Simulation summary

We ran DFT-PBEsol on AlGa₄Sb₅ (space group #8) (uniaxial strain ∥ [0001]: +0.75%) (remark: doubtful: it relaxed to a cell whose proportions differ from the given one's by over 8%) and found that its calculated min. direct gap is 0.111 eV. In the lab, Al0.2Ga0.8Sb (alloy, F-43m) shows a band gap of 0.94 eV (300 K, cast ingot, p-type 8.6e17 to 2.8e18 cm-3, optical).

We ran hybrid DFT (HSE06) on NiKO₆I (space group #149) (uniaxial strain ∥ [0001]: +2.4%) and found that its calculated min. direct gap is 3.269 eV, its strain energy per atom is 1.401 meV per atom and its σ (uniaxial, tension positive) is 1.338 GPa.

We ran hybrid DFT (HSE06) on Sc₂BaTe₄O₁₂ (space group #2) (uniaxial strain ∥ [100]: -3.6%) and found that its calculated min. direct gap is 4.902 eV and its median of the optical transition energies is 8.852 eV.

We ran rev-vdW-DF2 on orthorhombic HgO (uniaxial strain ∥ [010]: -2.4%) and found that its calculated min. direct gap is 1.317 eV.

We ran DFT (r2SCAN) on Tl₃SeO₄F (space group #140) (uniaxial ε_[001] = +2.4%, ε⊥ = 0) and found that its calculated min. direct gap is 3.294 eV.

When Ga₂InAlCu₂Ag₂Se₄Te₄ (space group #5) ((100) biaxial strain, ε = +1%) is calculated with DFT (r2SCAN), the calculated min. direct gap is 0.598 eV.

When CH₇P₇O₄ (space group #7) ((100) biaxial strain, ε = +2%) is calculated with HSE06+D3, the calculated min. direct gap is 2.151 eV, the orientationally averaged effective hole mass (harmonic average) is 1.501 m_0, the strain energy per atom is 0.306 meV per atom and the mean in-plane stress (negative in compression) is 0.401 GPa.

We ran DFT (LDA) on CdAg₂SiSTe₃ (space group #8) (remark: doubtful: the gap is so narrow that the bands may be crossed or inverted) and found that its calculated min. direct gap is 0.238 eV.

We ran DFT (LDA) on Ga₂BPAs₂ (space group #44) ((001) biaxial strain, ε = +3%) and found that its calculated min. direct gap is 0.585 eV.

When Al₂InGaN₄ (space group #12) is calculated with CAM-B3LYP, the calculated min. direct gap is 6.500 eV.

When C₁₆H₆S₆ (space group #15) (under an applied pressure of 1 GPa) is calculated with HSE06+D3(BJ), the calculated min. direct gap is 2.333 eV and the orientationally averaged effective hole mass (harmonic average) is 1.105 m_0.

We ran evGW0@PBEsol on C₂Cl₄N₃P (space group #63) (under an applied pressure of 2 GPa) and found that its calculated min. direct gap is 5.950 eV.

We ran evGW0@PBEsol on Ge2SeTe (space group Pmn21) and found that its calculated min. direct gap is 0.949 eV.

When SrCaAg2AsP (space group P-3m1) (+3% biaxial strain in the (0001) plane) is calculated with PBEsol0, the calculated min. direct gap is 0.973 eV.

We ran DFT-PBEsol on LuYO₃ (space group #62) ((100) biaxial strain, ε = -1.5%) and found that its calculated min. direct gap is 4.394 eV.

We ran HSE06+D3(BJ) on Sn₃Bi₄O₁₂ (space group #139) (lattice parameters set to Bi₄Ti₃O₁₂ values) and found that its calculated min. direct gap is 3.456 eV.